Relaxed structures from a DFT study of an ordered monolayer of the carboxylic acid C5H10O2 (R-COOH → RCOO* + ½ H2, R = butyl) on bare Cu(110)

They can include metastable forms, forms that only their symmetry keeps from distorting, and reference structures, such as a clean host or a free molecule. Many lattices were held, and may come from another functional. Learned potentials proposed many of the starting structures, and made any amorphous part.

A slab (5 C, 12 Cu, 9 H and 2 O atoms), relaxed in rev-vdW-DF2 with the first 4 atoms held:
28
Lattice="-2.5175 3.5603 0 -2.5175 -3.5603 0 0 0 36" pbc="T T F"
Cu -1.259 -1.78 1
Cu -1.259 1.78 1
Cu -2.518 0 2.259
Cu 0 0 2.259
Cu -3.776 1.778 3.538
Cu -1.257 1.778 3.537
Cu -2.517 -0.006 4.845
Cu -2.516 3.551 4.853
Cu -3.78 1.766 6.104
Cu -1.256 1.757 6.102
Cu -2.516 -0.001 7.347
Cu -2.52 3.542 7.372
O -2.629 -0.352 9.235
O -2.374 3.109 9.262
C -3.746 -0.631 9.789
H -3.354 -2.332 10.9
C -3.659 -1.296 11.144
H -3.213 1.733 11.431
H -2.814 -0.846 11.69
C -2.411 2.25 11.987
H -0.245 -0.277 12.142
H -1.823 0.552 13.175
C -2.178 1.582 13.346
H -4.261 1.064 13.739
H -3.873 -1.458 13.871
C -3.408 1.538 14.25
H -1.205 -1.012 14.558
H -3.206 0.961 15.168

A slab (5 C, 12 Cu, 9 H and 2 O atoms), relaxed in rev-vdW-DF2 with the first 4 atoms held:
28
Lattice="-2.5175 3.5603 0 -2.5175 -3.5603 0 0 0 36" pbc="T T F"
Cu -1.259 -1.78 1
Cu -1.259 1.78 1
Cu -2.518 0 2.259
Cu 0 0 2.259
Cu -3.772 -1.78 3.537
Cu -1.26 -1.78 3.536
Cu -2.517 0.014 4.84
Cu -2.516 3.546 4.855
Cu -3.748 -1.779 6.103
Cu -1.295 -1.778 6.097
Cu -2.519 0.065 7.34
Cu -2.523 3.492 7.384
O -2.884 0.648 9.129
O -2.904 2.919 9.205
C -3.162 1.767 9.678
H -2.486 -1.849 10.645
C -1.427 -1.89 10.972
H -3.792 0.658 11.375
H -1.363 0.173 11.629
C -1.181 -0.833 12.042
H -2.638 2.702 12.355
H -3.13 -1.04 12.938
C -2.073 -1.086 13.259
H -1.915 -2.122 13.609
H -2.024 0.923 14.118
C -1.848 -0.122 14.421
H -0.814 -0.188 14.798
H -2.525 -0.347 15.262

A slab (5 C, 12 Cu, 9 H and 2 O atoms), relaxed in rev-vdW-DF2 with the first 4 atoms held:
28
Lattice="-2.5175 3.5603 0 -2.5175 -3.5603 0 0 0 36" pbc="T T F"
Cu -1.259 -1.78 1
Cu -1.259 1.78 1
Cu -2.518 0 2.259
Cu 0 0 2.259
Cu -3.774 1.78 3.538
Cu -1.261 1.78 3.539
Cu -2.518 -3.547 4.847
Cu -2.518 -0.014 4.847
Cu -3.751 1.78 6.103
Cu -1.296 1.78 6.098
Cu -2.523 -3.496 7.362
Cu -2.523 -0.065 7.364
O -2.86 -2.919 9.17
O -2.86 -0.645 9.172
C -3.107 -1.782 9.691
H -1.902 0.883 11.093
C -1.259 1.776 11.052
H -1.905 2.666 11.096
H -2.129 -2.664 12.172
C -2.795 -1.785 12.234
H -2.138 -0.899 12.179
C -3.546 -1.796 13.568
H -4.222 -0.923 13.603
H -1.691 0.88 13.594
H -1.974 -2.675 14.808
C -2.64 -1.797 14.798
H -1.999 -0.901 14.828
H -3.229 -1.815 15.728

A slab (12 Cu atoms), relaxed in rev-vdW-DF2 with the first 4 atoms held:
12
Lattice="-2.5175 3.5603 0 -2.5175 -3.5603 0 0 0 36" pbc="T T F"
Cu -1.259 -1.78 1
Cu -1.259 1.78 1
Cu -2.518 0 2.259
Cu 0 0 2.259
Cu -3.774 1.779 3.577
Cu -1.257 1.778 3.577
Cu -2.518 -3.559 4.847
Cu -2.516 0.002 4.846
Cu -1.262 -1.78 6.197
Cu -1.26 1.781 6.195
Cu -2.52 -0.001 7.38
Cu -2.517 3.558 7.378

A slab (10 C, 30 Cu, 18 H and 4 O atoms), relaxed in rev-vdW-DF2 with the first 10 atoms held:
62
Lattice="-7.5525 7.1206 0 -2.5175 -3.5603 0 0 0 36" pbc="T T F"
Cu -3.776 -1.78 1
Cu -1.259 -1.78 1
Cu -6.294 1.78 1
Cu -3.776 1.78 1
Cu -6.294 5.34 1
Cu -5.035 0 2.259
Cu -2.518 0 2.259
Cu 0 0 2.259
Cu -7.553 3.56 2.259
Cu -5.035 3.56 2.259
Cu -3.774 -1.776 3.518
Cu -3.786 1.787 3.532
Cu -8.805 5.332 3.541
Cu -6.3 1.785 3.554
Cu -6.289 5.334 3.556
Cu -5.054 0.001 4.834
Cu -2.512 0.014 4.798
Cu -10.059 3.55 4.828
Cu -7.541 3.549 4.883
Cu -5.05 3.567 4.866
Cu -3.741 -1.748 6.016
Cu -3.806 1.765 6.087
Cu -8.804 5.334 6.11
Cu -6.293 1.752 6.156
Cu -6.294 5.36 6.154
Cu -2.528 -3.538 7.343
Cu -2.495 0.06 7.277
Cu -5.004 -0.093 7.36
Cu -5.029 3.532 7.362
Cu -7.576 3.586 7.426
O -1.411 0.529 8.903
O -4.463 -0.824 9.116
O -5.118 3.629 9.296
O -7.386 3.74 9.384
C -3.891 -1.879 9.512
C -6.224 3.744 9.921
H -1.996 -1.78 10.373
C -3.035 -1.829 10.756
H -3.294 0.281 11.101
H -3.122 -2.799 11.272
H -8.867 2.512 11.319
C -6.135 3.918 11.424
H -2.963 2.723 11.626
C -3.331 -0.655 11.683
H -5.072 3.873 11.707
H -7.845 5.215 11.714
H -6.647 3.064 11.903
C -6.759 5.233 11.912
C -4.683 -0.762 12.389
H -2.529 -0.594 12.441
H -4.986 1.369 12.741
H -2.198 1.861 12.972
C -4.964 0.424 13.31
H -9.299 4.071 13.38
C -6.501 5.466 13.403
H -7.927 1.938 13.58
H -0.688 -0.403 13.827
H -5.932 0.316 13.825
C -9.66 3.188 13.933
H -6.873 4.598 13.978
H -4.184 0.522 14.084
H -9.433 3.343 14.999

A slab (10 C, 30 Cu, 18 H and 4 O atoms), relaxed in rev-vdW-DF2 with the first 10 atoms held:
62
Lattice="-7.5525 7.1206 0 -2.5175 -3.5603 0 0 0 36" pbc="T T F"
Cu -3.776 -1.78 1
Cu -1.259 -1.78 1
Cu -6.294 1.78 1
Cu -3.776 1.78 1
Cu -6.294 5.34 1
Cu -5.035 0 2.259
Cu -2.518 0 2.259
Cu 0 0 2.259
Cu -7.553 3.56 2.259
Cu -5.035 3.56 2.259
Cu -3.776 -1.778 3.533
Cu -6.293 1.783 3.543
Cu -3.779 1.794 3.541
Cu -8.807 5.328 3.541
Cu -6.295 5.336 3.543
Cu -5.033 0.016 4.848
Cu -2.516 0.001 4.792
Cu -7.555 7.105 4.844
Cu -7.555 3.55 4.858
Cu -5.033 3.568 4.858
Cu -3.776 -1.778 6.092
Cu -6.29 1.793 6.124
Cu -3.771 1.799 6.103
Cu -8.819 5.32 6.101
Cu -6.3 5.323 6.122
Cu -2.518 0.003 7.251
Cu -0.05 -0.013 7.349
Cu -4.989 0.01 7.359
Cu -7.573 3.543 7.381
Cu -5.02 3.575 7.38
O -5.044 -0.086 9.298
O -0.014 -0.009 9.285
O -4.798 3.431 9.299
O -7.813 3.613 9.303
C -3.664 3.38 9.878
C -8.95 3.621 9.875
H -3.298 1.025 11.174
C -3.657 3.155 11.374
C -8.99 3.767 11.382
H -4.357 -1.583 11.47
H -1.779 -2.316 11.571
H -6.878 4.118 11.632
H -4.7 3.108 11.72
C -2.9 1.875 11.761
H -7.278 6.676 11.761
H -5.694 0.469 11.851
H -7.37 2.454 11.943
C -7.67 3.508 12.101
H -2.58 -0.555 13.101
C -3.021 1.574 13.255
H -1.167 0.451 13.497
H -4.089 1.451 13.515
C -7.759 3.809 13.598
C -2.247 0.326 13.675
H -8.045 4.869 13.737
H -2.668 2.447 13.838
H -5.62 4.109 13.919
H -8.577 3.214 14.047
H -6.184 2.46 14.272
C -6.455 3.527 14.343
H -2.385 0.101 14.745
H -6.533 3.781 15.411

A slab (10 C, 30 Cu, 18 H and 4 O atoms), relaxed in rev-vdW-DF2 with the first 10 atoms held:
62
Lattice="2.5175 7.1206 0 -5.035 3.5603 0 0 0 36" pbc="T T F"
Cu -1.259 1.78 1
Cu -3.776 5.34 1
Cu -1.259 5.34 1
Cu 1.259 5.34 1
Cu -1.259 8.901 1
Cu 0 0 2.259
Cu -2.518 3.56 2.259
Cu 0 3.56 2.259
Cu -2.517 7.121 2.259
Cu 0 7.121 2.259
Cu -1.26 1.781 3.546
Cu -3.778 5.335 3.54
Cu -1.257 5.334 3.546
Cu 1.256 5.347 3.544
Cu -1.258 8.908 3.542
Cu -2.518 7.12 4.809
Cu -0.004 0.004 4.856
Cu -2.514 3.557 4.861
Cu 0.005 3.551 4.852
Cu -0.007 7.13 4.855
Cu -1.261 1.776 6.131
Cu -3.775 5.308 6.129
Cu -1.257 5.329 6.116
Cu 1.253 5.351 6.108
Cu -1.261 8.924 6.125
Cu 0.049 3.554 7.348
Cu -2.519 7.118 7.265
Cu -2.497 3.57 7.401
Cu -0.053 7.136 7.373
Cu 2.496 7.112 7.388
O -2.235 3.412 9.314
O 0.034 3.479 9.282
O -0.017 6.878 9.298
O 2.251 6.873 9.296
C -1.091 3.355 9.875
C 1.12 6.731 9.865
C 1.113 6.372 11.338
H -2.386 8.409 11.28
H 0.472 1.609 11.356
C -1.077 3.115 11.372
H 0.258 5.697 11.507
H -1.937 2.462 11.599
H -1.788 10.02 11.649
H 1.058 3.227 11.708
C 0.227 2.531 11.913
H -1.308 4.083 11.86
H 0.874 7.298 11.894
C -2.62 9.325 11.855
H -1.132 7.479 13.321
C -2.692 9.003 13.349
C 0.146 2.236 13.412
H -3.345 4.262 13.447
H 1.498 4.755 13.534
H -0.694 1.543 13.605
H -2.75 5.89 13.833
H -0.559 9.092 13.801
H 2.11 6.363 13.915
C -1.401 8.387 13.887
H -0.104 3.166 13.959
C -3.597 5.199 13.967
H -1.493 8.108 14.948
H -3.68 4.974 15.042

A slab (30 Cu atoms), relaxed in rev-vdW-DF2 with the first 10 atoms held:
30
Lattice="2.5175 7.1206 0 -5.035 3.5603 0 0 0 36" pbc="T T F"
Cu -1.259 1.78 1
Cu -3.776 5.34 1
Cu -1.259 5.34 1
Cu 1.259 5.34 1
Cu -1.259 8.901 1
Cu 0 0 2.259
Cu -2.518 3.56 2.259
Cu 0 3.56 2.259
Cu -2.518 7.121 2.259
Cu 0 7.121 2.259
Cu -1.258 1.781 3.573
Cu -3.775 5.34 3.575
Cu -1.258 5.341 3.572
Cu 1.26 5.342 3.573
Cu -1.257 8.901 3.573
Cu 0 0 4.843
Cu -2.518 3.561 4.847
Cu -0.001 3.561 4.844
Cu -2.518 7.121 4.843
Cu -0.001 7.121 4.845
Cu -1.258 1.781 6.191
Cu -3.776 5.342 6.192
Cu -1.258 5.343 6.193
Cu 1.258 5.34 6.188
Cu -1.259 8.901 6.192
Cu -2.518 3.561 7.372
Cu 0.001 3.56 7.376
Cu -2.519 7.124 7.374
Cu 0 7.121 7.374
Cu 2.516 7.12 7.373

A slab (5 C, 18 Cu, 9 H and 2 O atoms), relaxed in rev-vdW-DF2 with the first 6 atoms held:
34
Lattice="-5.035 3.5603 0 -2.5175 -3.5603 0 0 0 36" pbc="T T F"
Cu -3.776 -1.78 1
Cu -1.259 -1.78 1
Cu -3.776 1.78 1
Cu -5.035 0 2.259
Cu -2.518 0 2.259
Cu 0 0 2.259
Cu -3.778 -1.779 3.541
Cu -6.292 1.776 3.544
Cu -3.778 1.785 3.545
Cu -7.551 0 4.849
Cu -2.517 0 4.807
Cu -5.037 0 4.852
Cu -3.775 -1.781 6.108
Cu -6.291 1.772 6.119
Cu -3.78 1.781 6.116
Cu -2.517 -0.003 7.28
Cu -2.541 -3.54 7.378
Cu -5.01 -0.008 7.383
O -5.161 -0.258 9.307
O -4.914 3.294 9.288
C -6.301 -0.42 9.864
H -3.074 0.712 10.895
C -6.316 -0.85 11.315
H -4.331 -1.72 11.414
C -2.857 1.534 11.603
H -4.836 2.458 11.58
H -6.023 0.023 11.931
H -2.179 -0.951 12.675
C -3.012 1.03 13.039
H -4.055 0.694 13.194
H -1.005 0.227 13.309
C -2.052 -0.109 13.377
H -2.856 1.869 13.743
H -2.218 -0.492 14.396

A slab (5 C, 18 Cu, 9 H and 2 O atoms), relaxed in rev-vdW-DF2 with the first 6 atoms held:
34
Lattice="-5.035 3.5603 0 -2.5175 -3.5603 0 0 0 36" pbc="T T F"
Cu -3.776 -1.78 1
Cu -1.259 -1.78 1
Cu -3.776 1.78 1
Cu -5.035 0 2.259
Cu -2.518 0 2.259
Cu 0 0 2.259
Cu -3.777 -1.782 3.545
Cu -6.291 1.781 3.529
Cu -3.78 1.78 3.553
Cu -2.512 -3.549 4.825
Cu -5.037 -0.01 4.841
Cu -2.523 -0.003 4.839
Cu -6.259 1.81 6.048
Cu -3.807 -1.785 6.125
Cu -3.763 1.744 6.159
Cu -2.492 -3.509 7.307
Cu -2.517 -0.077 7.394
Cu -5.037 0.008 7.377
O -6.51 0.529 8.986
O -2.047 -0.827 9.16
C -1.514 -1.891 9.6
H -3.861 1.58 10.31
H -4.527 0.06 10.931
C -5.922 1.737 10.974
C -4.512 1.152 11.097
H -0.877 -0.766 11.272
H -6.602 1.208 11.672
H -1.85 1.267 11.899
C -3.937 1.485 12.477
H -3.931 2.585 12.599
H -2.534 -0.161 12.712
C -2.531 0.94 12.704
H -4.617 1.098 13.26
H -2.113 1.284 13.664

A slab (5 C, 18 Cu, 9 H and 2 O atoms), relaxed in rev-vdW-DF2 with the first 6 atoms held:
34
Lattice="-5.035 3.5603 0 -2.5175 -3.5603 0 0 0 36" pbc="T T F"
Cu -3.776 -1.78 1
Cu -1.259 -1.78 1
Cu -3.776 1.78 1
Cu -5.035 0 2.259
Cu -2.518 0 2.259
Cu 0 0 2.259
Cu -3.775 -1.781 3.542
Cu -6.292 1.775 3.545
Cu -3.778 1.785 3.543
Cu -7.551 0.001 4.849
Cu -5.035 0.001 4.849
Cu -2.518 0.002 4.807
Cu -3.777 -1.774 6.113
Cu -6.29 1.777 6.11
Cu -3.775 1.793 6.118
Cu -2.516 0.007 7.276
Cu -5.008 -0.014 7.385
Cu -0.023 -0.001 7.374
O -2.387 -3.217 9.281
O -5.161 0.471 9.256
C -6.299 0.659 9.807
H -4.104 -2.235 10.632
H -1.118 -1.108 10.835
C -6.286 1.393 11.131
H -3.584 -0.653 11.196
C -3.768 -1.691 11.53
H -5.358 1.11 11.652
C -2.465 -2.299 12.054
H -3.306 2.222 12.185
H -2.626 -3.359 12.318
C -4.87 -1.711 12.59
H -2.2 -1.796 13.004
H -2.527 0.824 12.959
H -4.605 -1.087 13.461

A slab (18 Cu atoms), relaxed in rev-vdW-DF2 with the first 6 atoms held:
18
Lattice="-5.035 3.5603 0 -2.5175 -3.5603 0 0 0 36" pbc="T T F"
Cu -3.776 -1.78 1
Cu -1.259 -1.78 1
Cu -3.776 1.78 1
Cu -5.035 0 2.259
Cu -2.518 0 2.259
Cu 0 0 2.259
Cu -3.776 -1.78 3.573
Cu -6.293 1.778 3.576
Cu -3.778 1.781 3.575
Cu -5.032 0.002 4.839
Cu -2.518 0.002 4.834
Cu -0.003 0.001 4.838
Cu -3.776 -1.778 6.18
Cu -1.259 -1.782 6.184
Cu -3.778 1.785 6.184
Cu -2.517 -3.557 7.365
Cu -5.038 -0.001 7.365
Cu -2.519 0.003 7.367
